Calculated properties

With r2SCAN, we obtain for CaAg2SiS4 (I222) a low-frequency dielectric constant of 14.4.
Calculations on Zn2SbTe (No. 38) with PBEsol yield a Hill-averaged Poisson ratio of 0.250, a longitudinal wave velocity of the polycrystalline aggregate of 3.524 km s⁻¹, a v_t (polycrystal) of 2.034 km s⁻¹ and a Debye temperature from elastic wave velocities of 239.0 K.
Calculations on RbKPdBr4 (No. 47) (+3.38% shear strain between [001] and [100]) with LDA yield a calculated bandgap energy of 1.11 eV.
With PBEsol, we obtain for Au3CuAg2 (No. 12) a compression modulus of 154 GPa.
Calculations on MnRh2Ti (No. 225) (on the lattice of MnRh2Ga) with optB86b-vdW yield a N(E) within ~0.2 eV of E_F of 0.361 states/eV per atom, a spin polarisation near the Fermi level of -19.14 % and a highest spin moment of any atom of 3.627 μ_B.
Calculations on Cs3HF2 (No. 164) with PBEsol yield a volume per atom of 27.6 Å^3/atom.
Calculations on BeS (No. 216) (on the lattice of BeSe) with PBEsol yield a mean high-frequency relative permittivity of 5.165, a polarization-averaged long-wavelength refractive index of 2.273 and a refractive index difference n_e − n_o of 0.000.
Calculations on MnSnF6 (P-1) (on the lattice of CuSnF6) with PBEsol yield a lowest optical phonon frequency at Γ (imaginary shown as negative) of 115.9 1/cm.
With r2SCAN, we obtain for NbAg2 (No. 191) a calculated bandgap energy of 0.00 eV.
Calculations on HfW (No. 227) with HSE06 yield a N(E) within ~0.2 eV of E_F of 0.795 states/eV per atom and a mean Fermi speed of 6.710 10⁵ m/s.
Calculations on CuHg2GaS4 (No. 82) (on the lattice of CuHg2GaSe4) with Hartree-Fock+SOC yield a calculated bandgap energy of 7.08 eV.
Calculations on BaZn2GaSi (No. 107) with r2SCAN+SOC yield a N(E) within ~0.2 eV of E_F of 0.310 states/eV per atom.